Simulation summary

monoclinic HfO2 (space group P21/c), Cr on Hf's site, charge +2, spin 1, about C1 symmetry, nucleus: O with 3 Hf at 2.05 to 2.14 Å, 5.23 Å from the atom with the most spin by hybrid DFT (HSE06) (remark: a lower, rearranged state exists) → isotropic ¹⁷O hyperfine coupling a -7.03 MHz, axial ¹⁷O hyperfine coupling b (A∥ = a + 2b) -7.69 MHz, quadrupole coupling eQVzz/h of ¹⁷O -0.77 MHz, field-gradient asymmetry η 0.81, net spin on the atom (in its Voronoi cell) 0.089 electrons, net s spin on the atom (in its PAW sphere) 0.002 electrons
low quartz (SiO2), O-site vacancy neighboring an O-site vacancy, charge -1, spin 1/2, about C2 symmetry, nucleus: O with 2 Si at 1.61 to 1.67 Å, 3.61 Å from the atom with the most spin, mean of 2 alike by PBEsol on HSE06 geometries → isotropic ¹⁷O hyperfine coupling a -7.82 MHz, axial ¹⁷O hyperfine coupling b (A∥ = a + 2b) -0.86 MHz, quadrupole coupling eQVzz/h of ¹⁷O -5.45 MHz, net spin on the atom (in its Voronoi cell) 0.006 electrons
alpha-Al2O3 (space group R-3c, #167), interstitial H neighboring an Al-site vacancy, charge 0, spin 1, about C1 symmetry, nucleus: O with 4 Al at 1.87 to 2.01 Å, 2.5 Å from the atom with the most spin by r2SCAN on HSE06 geometries (remark: the ground state is unsure; in a test radical the isotropic part was over 25% off the all-electron value) → isotropic ¹⁷O hyperfine coupling a -10.5 MHz, axial ¹⁷O hyperfine coupling b (A∥ = a + 2b) -10.5 MHz